First-principles data

* the reaction SiH3N(CH3)2* → N(CH3)2* + SiH3* on Si-terminated NbSi2(10-12) precovered with 9.1 Cl per nm², 1.53 nm² cell: optB88-vdW//rev-vdW-DF2 (remark: the same calculation in rev-vdW-DF2 missed its lab check on clean surfaces' barriers; the layer has a lower arrangement that the search missed; the surface itself rearranges; the layer rearranges into a higher form than its reference, and a lower one may exist; the search may have missed a lower arrangement of the layer; may include a further rebuilding of the surface; it binds differently on the clean surface) ΔEa,app (covered − clean), with gas-phase reference states 2.08 eV
* cluster of 5 Ti atoms on Si(111) with each top Si atom bonded to one CH3, lowest-energy structure found, unreacted with the surface: r²SCAN+rVV10 (remark: this method missed its lab check; may include a change of the surface itself; includes a change of depth between the clusters; rests on an intact structure that is metastable against reacting with the surface) energy to split into supported clusters of 3 and 2 atoms 3.29 eV